First-principles data

According to HSEsol, the CrPd₄ (0 0 1) surface [I4/m] (3.9 Å film) (remark: not the ground state) has an electron work function of 4.79 eV.
According to MACE-MPA-0 (machine-learned potential), Hf₆AuAs₂ [P6̄2m] (remark: without LO-TO splitting) has a highest Γ-point phonon frequency of 179 cm-1.
At the r²SCAN+SOC level, a neutral Tl-on-Zr antisite in Tl2PbZrS4 [C2/c] (32-atom cell, from the pure elements) (remark: doubtful: it includes the strain energy of another functional's geometry) shows a defect formation energy of 5.92 eV.
At the mBEEF level, BaMgPdAl [R3m] shows an electronic density of states near the Fermi level (within about 0.2 eV) of 0.709 states/eV per atom and an average Fermi velocity of 4.620 10⁵ m/s.
At the HSE06 level, the (11-20) surface of KYO2 [P63/mmc] (6.9 Å film) shows an EA of 0.80 eV.
At the PET-OMat-S (machine-learned potential) level, a neutral iridium vacancy (8-fold site) in La₃Ir₃Ga₂ [P2₁/m] (32-atom cell, from the pure elements) shows a defect formation energy of 1.40 eV.
At the LDA level, the MgZrCo₂ (1 1 0) surface [Fm3̄m] (8.6 Å film) shows an electronic density of states near the Fermi level (within about 0.2 eV) of 0.737 states/eV per atom.
According to SCAN, a sheet of AgGaP2Se6 [P-31c] (1 layer) has an EA of 4.33 eV.
According to B1WC, Rb3KZn2SnPb [Pm] (remark: doubtful: it includes the strain energy of another functional's geometry) has a mixing enthalpy with respect to Pm Rb₃KZn₂Pb₂ and Pm Rb₃KZn₂Sn₂ of 0.188 meV per atom.
At the SevenNet-0 (machine-learned potential) level, a neutral vanadium vacancy (site 2 of 3) in V₃W₃N₄ [P4mm] (40-atom cell, from the pure elements) shows a defect formation energy of 2.67 eV.
According to PBEsol, a (110)-oriented film of ZrTaRu (about 11 Å thick, with Co for the outermost Ru) has a net spin moment of 0.02 μB per atom.
At the PBEsol level, gadolinium at the tantalum position (site 1 of 2) in β-BiTaO₄ (1 in 4) shows a unit-cell edge length a of 5.425 Å, a unit-cell edge length b of 7.983 Å, a lattice parameter c of 7.683 Å, a doped-site bond distance d_avg, averaged over the 6 nearest neighbours of 2.267 Å and a change in average atomic volume of 1.920 %.
At the HSE06 level, the CoCu₂Al (112̄0) surface [R3m] (7.8 Å film) shows a net spin moment of 0.46 μB per atom.
According to r2SCAN, the Y₅ZrN₆ (0 1 0) surface [C2/m] (15.3 Å film) has a specific surface energy of 2.22 J m-2.
At the r²SCAN+D3(BJ)+SOC level, the Zr₄RhGa (1 0 0) surface [I422] (6.6 Å film) shows an electron work function of 3.40 eV.
At the r2SCAN level, a neutral selenium-on-sulfur antisite defect (site 1 of 2) in Ge₇S₂Se₂Te₃ [Cm] (56-atom cell, from the pure elements) shows a defect formation energy of 0.01 eV.
According to PET-OMat-S (machine-learned potential), the LaCoPO (1 0 0) surface [P4/nmm] (7.8 Å film) has a specific surface energy of 0.94 J m-2.
According to PBEsol, ordered Hg₀.₂Zn₀.₈Te [I4̄m2] has a harmonic average of the effective mass of holes over crystal directions of 0.138 m_0, a Hill-averaged shear modulus GH of 21.49 GPa, an isotropic Young's modulus in the Voigt–Reuss–Hill (VRH) scheme of 56.17 GPa, a single-crystal elastic constant C11 of 82.22 GPa and a single-crystal elastic constant C12 of 23.88 GPa.
According to r2SCAN, the (100) surface of PtCu2Al [I-4m2] (7.5 Å film) has an average nearest-neighbor distance of 2.552 Å, a slab thickness between the outermost nuclei of 5.593 Å and a smallest interatomic separation of 2.511 Å.
At the PET-OMat-S (machine-learned potential) level, TaMo₆ [R3̄] shows a volume per atom of 16.1 Å³ per atom.
At the PBEsol level, the (110) surface of VCo3Ga2 [P4/mmm] (5.7 Å film) shows a net spin moment of 0.16 μB per atom.
According to r2SCAN, a neutral Pt vacancy (site 4 of 7) in Pt7PdGe2Si6 [Pm] (32-atom cell) has an average displacement of first-nearest-neighbor atoms away from the defect site of -0.117 Å and a maximum host-atom displacement of 0.397 Å.
According to r2SCAN, Ba₃Fe₂SnO₉ [P4/mmm] has a unit-cell edge length a of 4.020 Å and a lattice parameter c of 11.97 Å.
According to BEEF-vdW, RuRh₃Al₈ [Immm] has a volume per atom of 14.3 Å³ per atom.